First-principles data

Ge substituting for Ga (8-fold site) in MgCo4Ga3 [R-3m] (1 in 12) was studied in hybrid DFT (HSE06), where its substitution energy equals 0.13 eV.